Calculated properties

Compound  Case  Functional  Remark  Smallest pseudocubic lattice constant [angstrom]  Intermediate pseudocubic lattice parameter [angstrom]  Long-axis lattice parameter of the pseudocubic cell [angstrom]
magnesium-doped ZrO2, monoclinic P21/c polymorph, 3.12% cation-site substitution, 1.56% of O sites vacant as compensation  clamped to the polar phase's (001) plane at 0% biaxial strain, in its own lowest orientation, one quasi-random Zr31MgO63 cell  DFT-PBEsol  not checked against measurements  5.049  5.248  5.290
polar orthorhombic (Pca21) Hf0.5Zr0.5O2  clamped to the polar phase's (111) plane at -3% biaxial strain, in its own lowest orientation, one quasi-random Hf16Zr16O64 cell  r2SCAN+rVV10  not checked against measurements  4.997  5.010  5.178
antipolar orthorhombic Pbca HfO2 with a magnesium cation fraction of 3.12% and a compensating oxygen-vacancy concentration of 1.56% of O sites  stress-free, one quasi-random Hf31MgO63 cell  DFT-r2SCAN  not checked against measurements  5.004  5.074  5.222
t-Hf0.5Zr0.5O2:Lu (P42/nmc) with 12.5% Lu on the cation sublattice and 3.12% charge-compensating V_O on the O sublattice  stress-free, one quasi-random Hf14Zr14Lu4O62 cell  DFT-r2SCAN  not checked against measurements  5.109  5.124  5.139
indium and tantalum co-doped Hf0.5Zr0.5O2, monoclinic P21/c polymorph, 6.25% and 6.25% of cation sites respectively  stress-free, one quasi-random Hf14Zr14In2Ta2O64 cell  DFT (LDA)  not checked against measurements  5.063  5.158  5.223
monoclinic (P21/c) Hf0.5Zr0.5O2 with Zn on 3.12% of the cation sites and compensating vacancies on 1.56% of the O sites  clamped to the polar phase's (001) plane at -2% biaxial strain, in its own lowest orientation, one quasi-random Zr16Hf15ZnO63 cell  DFT (LDA)  not checked against measurements  4.895  5.086  5.313
monoclinic (P21/c) ZrO2 with Y on 18.8% of the cation sites and compensating vacancies on 4.69% of the O sites  stress-free, one quasi-random Zr26Y6O61 cell  DFT (LDA)  -  5.157  5.186  5.283
t-Hf0.5Zr0.5O2:B (P42/nmc) with 6.25% B on the cation sublattice and 1.56% charge-compensating V_O on the O sublattice  stress-free, one quasi-random Hf15Zr15B2O63 cell  DFT-PBEsol  not checked against measurements; the tetragonal cell is distorted, and is tetragonal only on average  5.072  5.073  5.148
dysprosium-doped ZrO2, monoclinic P21/c polymorph, 6.25% cation-site substitution, 1.56% of O sites vacant as compensation  stress-free, one quasi-random Zr30Dy2O63 cell  DFT-PBEsol  not checked against measurements  5.164  5.215  5.322
monoclinic (P21/c) HfO2 with Zr on 50% of the cation sites, with the dopants filling adjacent cation planes in turn, normal to the polar phase's b axis  stress-free, Hf16Zr16O64 cell  DFT (LDA)  -  5.067  5.161  5.228
monoclinic (P21/c) HfO2 with Pr on 12.5% of the cation sites and compensating vacancies on 3.12% of the O sites  stress-free, one quasi-random Hf28Pr4O62 cell  r2SCAN+rVV10  not checked against measurements  5.165  5.227  5.316
P21/c monoclinic Hf0.5Zr0.5O2 with 6.25% Al and 3.12% Ge cation-site substitution and 1.56% compensating O-site vacancies  stress-free, one quasi-random Zr15Hf14Al2GeO63 cell  DFT-HSE06  not checked against measurements  5.101  5.134  5.317
Mo-substituted Hf0.5Zr0.5O2 in the antipolar orthorhombic Pbca structure with 12.5% dopant and 6.25% compensating vacancies, both on the cation sublattice  stress-free, one quasi-random Zr14Hf12Mo4O64 cell  DFT-r2SCAN  not checked against measurements  4.999  5.068  5.242
monoclinic HfO2 (P21/c), 25% Zr on cation sites, with adjacent dopant planes stacked along the polar phase's c axis  stress-free, Hf24Zr8O64 cell  DFT-HSE06  -  5.133  5.180  5.307
monoclinic (P21/c) HfO2 with Ta on 6.25% of cation sites and N on 3.12% of anion sites  stress-free, one quasi-random Hf30Ta2O62N2 cell  DFT-r2SCAN  not checked against measurements  5.106  5.169  5.297
3.12 cat.% Ge-doped tetragonal Hf0.5Zr0.5O2 (P42/nmc) with 3.12% uncompensated O vacancies per O site  stress-free, one quasi-random Zr16Hf15GeO62 cell  DFT-r2SCAN  not checked against measurements; the tetragonal cell is distorted, and is tetragonal only on average  5.078  5.081  5.223
antipolar orthorhombic Pbca HfO2 with an erbium cation fraction of 6.25% and a compensating oxygen-vacancy concentration of 1.56% of O sites  stress-free, one quasi-random Hf30Er2O63 cell  DFT-PBEsol  not checked against measurements  5.021  5.065  5.231
tetragonal (P42/nmc) Hf0.5Zr0.5O2 with Se on 3.12% of the anion sites  stress-free, one quasi-random Hf16Zr16O62Se2 cell  r2SCAN+rVV10  not checked against measurements; the tetragonal cell is distorted, and is tetragonal only on average  5.119  5.142  5.276
antipolar orthorhombic Pbca HfO2 with an aluminum cation fraction of 6.25% and a compensating oxygen-vacancy concentration of 1.56% of O sites  stress-free, one quasi-random Hf30Al2O63 cell  DFT-PBEsol  not checked against measurements  4.981  5.023  5.189
cerium-doped ZrO2, monoclinic P21/c polymorph, 6.25% cation-site doping  clamped to the polar phase's (001) plane at +1% biaxial strain, in its own lowest orientation, one quasi-random Zr30Ce2O64 cell  DFT-PBEsol  not checked against measurements  5.128  5.267  5.326
antipolar orthorhombic Pbca ZrO2 with an aluminum cation fraction of 6.25% and a compensating oxygen-vacancy concentration of 1.56% of O sites  clamped to the polar phase's (001) plane at -1% biaxial strain, in its own lowest orientation, one quasi-random Zr30Al2O63 cell  DFT-r2SCAN  not checked against measurements  5.004  5.106  5.223
zinc-doped ZrO2, monoclinic P21/c polymorph, 3.12% cation-site substitution, 1.56% of O sites vacant as compensation  stress-free, one quasi-random Zr31ZnO63 cell  DFT-PBEsol  not checked against measurements  5.133  5.200  5.299
P21/c monoclinic Hf0.5Zr0.5O2 with 6.25% La and 3.12% Ti cation-site substitution and 1.56% compensating O-site vacancies  stress-free, one quasi-random Zr15Hf14La2TiO63 cell  DFT (LDA)  not checked against measurements  5.115  5.181  5.235
P42/nmc Hf0.5Zr0.5O2 containing 3.12 cation% Mg, compensating O vacancies on 1.56% and further uncompensated O vacancies on 3.12% of the O sites  stress-free, one quasi-random Zr16Hf15MgO61 cell  DFT-HSE06  not checked against measurements; the tetragonal cell is distorted, and is tetragonal only on average  5.072  5.081  5.165